Computed values

| compound | symmetry | case | method | electron affinity [eV] |
|---|---|---|---|---|
| (112̄0) Cd₃ZnS₃Te surface | P3m1, #156 | d_slab = 8.3 Å | DFT (r2SCAN) | 3.85 |
| (110) RbHgBr₃ surface | C2/m, #12 | d_slab = 8.3 Å | HSE12s | 3.73 |